adsorbate-free Ni(111), C atom (in C6H5CoO; bonded to O and Co, and to 3 Ni of the surface) of the adsorbed product of the step CoCp(CO)2 → Co(C5H5)(CO)* + CO*, at a coverage of 1.20/nm²
functional: RPBE ΔSCF on r²SCAN+rVV10 geometries
remark: its lab check passed, but had no case like this; the product may have lower forms
binding energy of the C 1s photoemission line (zero at the Fermi level, calibrated using one measured line): 285.20 eV

Ru (P63/mmc), H-N pair (interstitial H and interstitial N), 96-site supercell, 4.26 Å apart, sharing no host neighbours, H beside 6 Ru, N beside 6 Ru
functional: PBEsol on rescaled r²SCAN geometries
remark: not checked against measurements
binding energy (positive for attraction): 0.008 eV

interstitial C near the interface of amorphous Al2O3 on amorphous InGaZn4O7, 5.5 Å into the amorphous Al2O3 from interface 2, bonded to 1 Al + 2 O at charge +2
functional: HISS
remark: one site in one model; shallow levels aren't counted
thermodynamically stable charge state for all Fermi levels in the gap of amorphous InGaZn₄O₇: 2 e

wet-etch reaction in which aqueous NH₂O⁻ breaks the Si-Si bond of silicon modeled as a Si(SiH₃)₂F-SiH₃ cluster, plus 3 explicit H2O, etchant conc. 1 M, proceeding associatively
functional: r²SCAN-D4/SMD//B3LYP-D4
remark: this method missed its lab check
G(first intermediate, adduct) − G(separated reactants) at 25 °C: -11.7 kJ mol⁻¹
ΔG‡(TS2) with respect to the separated reactants for Si–O bond formation at 25 °C: 7.4 kJ mol⁻¹
G_rel of intermediate 2 (adduct, 25 °C, reference: reactants at infinite separation): -1.2 kJ mol⁻¹
free energy of the third TS referenced to infinitely separated reactants (Si–Si breaks) at 25 °C: 32.2 kJ mol⁻¹
Gibbs free energy change ΔG from the free reactants to the 3rd intermediate (bond broken, central atom bearing a new group) at 25 °C: -3.6 kJ mol⁻¹
Gibbs free energy change at 25 °C from the separated reactants to transition state 4 (H-transfer step): -2.9 kJ mol⁻¹